MoAl₅ [No. 15], Si(Mo), 1 in 6 | HSE | DOS near E_F (about ±0.4 eV): 0.280 states/eV per atom
Ga6P4AsSb [P3m1], neutral P vacancy (site 4 of 4), 36-atom cell, from the pure elements | MS-PBEl (remark: doubtful: it includes the strain energy of another functional's geometry) | defect formation enthalpy ΔH_f: 3.43 eV
arsenopyrite-type rhodium diphosphide(100) [No. 14], 5.3 Å film | HISS (remark: doubtful: it includes the strain energy of another functional's geometry) | surface energy per unit area: 1.48 J/m²
Ti₂PS₂ [No. 166] | rVV10 | heat of formation: -1.28 eV atom⁻¹